Q: What does LAK on r2SCAN geometries give for an O atom (neighbours Ga at 1.83 Å (which has 4 O), In at 2.15 Å (3 O), In at 2.21 Å (6 O); 3.85 Å from the defect) at an O vacancy holding one H (charge -1; as H on metal; the missing O was bonded to 1 Ga and 3 Zn; nearest metals Zn at 2.0 Å, Ga at 2.0 Å, In at 2.1 Å, Zn at 2.8 Å and Ga at 2.9 Å) in InGaZnO4 quenched into the amorphous state at 3 K ps⁻¹ (remark: such values missed their lab check; a learned potential made the glass; metals trap two of the electrons, and in HSE06 such forms are almost never as stable as charge +1)?
A: The C_Q (e²qQ/h) of ¹⁷O is 5.86 MHz and the asymmetry η_Q of the quadrupole coupling tensor is 0.47.